Calculations on a Re dopant on a Mn site in monoclinic V-Cr-Mn compound V3CrMn (C2/c) (1 in every 6 substituted) with r2SCAN meta-GGA yield a substitution energy of -0.59 eV.